Calculated properties

PET-OMAD-S (machine-learned potential) predicts that Nb₂Ti₃Si₄ (P2₁/c, No. 14) has a lowest optical phonon at the zone centre (negative if imaginary) of 140.5 cm⁻¹.
DFT-PBEsol gives Pd₃Sb₂Sn₃ (R-3m, No. 166) a lowest optical phonon at the zone centre (negative if imaginary) of -85.19 cm⁻¹.
PET-MAD-S 1.6 (machine-learned potential) gives Sc₅BiTe₄ (Immm, No. 71) a lowest optical phonon at the zone centre (negative if imaginary) of 20.31 cm⁻¹.
PET-OMat-S (machine-learned potential) predicts that NbV₄Pd₅ (P4/mmm, No. 123) has a lowest optical phonon at the zone centre (negative if imaginary) of 54.38 cm⁻¹.
MACE-MPA-0+D3(BJ) (machine-learned potential) gives CdPbHg₄Se₂Te₄ (C2, No. 5) (remark: doubtful: it relaxed to a cell whose proportions differ from the given one's by over 8%) a lowest optical phonon at the zone centre (negative if imaginary) of 23.40 cm⁻¹.
MACE-MPA-0 (machine-learned potential) gives Pd₄Mn₅ (Immm, No. 71) (remark: not the ground state) a lowest optical phonon at the zone centre (negative if imaginary) of 50.52 cm⁻¹.
rVV10 gives C₆H₁₀BrNO₂ (P-1, No. 2) a lowest optical phonon at the zone centre (negative if imaginary) of 42.73 cm⁻¹.
MACE-MPA-0 (machine-learned potential) gives La3CoO (Pm-3m) a lowest optical phonon at the zone centre (negative if imaginary) of -86.60 cm⁻¹.
SevenNet-l3i5 (machine-learned potential) gives MgCdRh₈Zn₄Sn₂ (I4/mmm, No. 139) a lowest optical phonon at the zone centre (negative if imaginary) of 74.80 cm⁻¹.
MACE-MPA-0 (machine-learned potential) gives K₃RhO₄ (I4/mmm, No. 139) a lowest optical phonon at the zone centre (negative if imaginary) of -32.47 cm⁻¹.
PET-MAD-S 1.6 (machine-learned potential) gives La4NbAs2Te (P2/m) a lowest optical phonon at the zone centre (negative if imaginary) of -104.5 cm⁻¹.
PET-OMat-S (machine-learned potential) predicts that CoAu₂Ga₂ (P3m1, No. 156) has a lowest optical phonon at the zone centre (negative if imaginary) of 64.93 cm⁻¹.
DFT-PBEsol gives Ti5W4Al (P4/mmm) a lowest optical phonon at the zone centre (negative if imaginary) of 47.53 cm⁻¹.
MACE-MPA-0 (machine-learned potential) predicts that Ir₂RhCo₄Ni (P4/mmm, No. 123) has a lowest optical phonon at the zone centre (negative if imaginary) of 98.77 cm⁻¹.
DFT (LDA) gives U₂PdC₂ (I4/mmm, No. 139) a lowest optical phonon at the zone centre (negative if imaginary) of 91.67 cm⁻¹.
SevenNet-0 (machine-learned potential) predicts that KLiCdS2 (C2/m) has a lowest optical phonon at the zone centre (negative if imaginary) of 43.01 cm⁻¹.
DFT-PBEsol predicts that CuMoO4 (Cmcm) has a lowest optical phonon at the zone centre (negative if imaginary) of 62.92 cm⁻¹.
PET-MAD-S 1.6 (machine-learned potential) gives Hg₂SnGeSb₃P (P1, No. 1) a lowest optical phonon at the zone centre (negative if imaginary) of 20.39 cm⁻¹.
PET-OMat-S (machine-learned potential) gives Co4CP (Fddd) a lowest optical phonon at the zone centre (negative if imaginary) of -225.5 cm⁻¹.
PET-OMat-S (machine-learned potential) predicts that AgNi3Sn3 (Cm) has a lowest optical phonon at the zone centre (negative if imaginary) of 77.65 cm⁻¹.
DFT (LDA) predicts that a two-dimensional crystal of B₂NSb has a lowest optical phonon at the zone centre (negative if imaginary) of 120.3 cm⁻¹.
rVV10 gives C₂₄H₂₀O₄ (P2₁/c, No. 14) a lowest optical phonon at the zone centre (negative if imaginary) of 40.65 cm⁻¹.
SevenNet-0 (machine-learned potential) predicts that SrCuIn3 (I4mm) has a lowest optical phonon at the zone centre (negative if imaginary) of 38.66 cm⁻¹.
WC gives SnHg₃Se₂Te₂ (Cmm2, No. 35) (remark: doubtful: it relaxed to a cell whose proportions differ from the given one's by over 8%) a lowest optical phonon at the zone centre (negative if imaginary) of 12.13 cm⁻¹.